Simulation summary

La$_2$Ag$_5$Zn$_5$ in No. 47 by r²SCAN => interband ε2 (3 eV) 6.0, interband ε2 (5 eV) 6.8
Sr$_2$Os$_3$B$_5$ in No. 5 by r²SCAN => interband ε2 (0.5 eV) 20, interband ε2 (0.75 eV) 19, interband ε2 (1 eV) 15, interband ε2 (1.25 eV) 13, interband ε2 (1.5 eV) 11, interband ε2 (2 eV) 11